First-principles data

At the r²SCAN+rVV10 level, thallium bismuth telluride (TlBiTe$_{2}$) (R-3m, no. 166) shows a low-frequency dielectric constant of 95.3. According to DFT-r2SCAN, LiYMgWN$_{4}$ (I-4, no. 82) has a low-frequency dielectric constant of 16.0. According to r²SCAN0, Na$_{2}$Hf$_{3}$O$_{6}$(O$_{2}$) (P2$_{1}$/m, no. 11) has a low-frequency dielectric constant of 11.8. At the r²SCANh level, LiGaTi$_{2}$O$_{6}$ (R3, no. 146) shows a low-frequency dielectric constant of 22.4. According to r²SCAN+U, Na3Li2Cu3Ti4O12 (C2/m) has a low-frequency dielectric constant of 21.0. At the r²SCAN, with HSE06's ε∞ level, BaRu$_{2}$O$_{6}$ (P-31m, no. 162) shows a low-frequency dielectric constant of 18.1. According to DFT-r2SCAN, neodymium mononitride (NdN) (P6$_{3}$mc, no. 186) has a low-frequency dielectric constant of 16.8. At the DFT-r2SCAN level, Sr$_{3}$TiGeO$_{7}$ (I4mm, no. 107) shows a low-frequency dielectric constant of 41.6.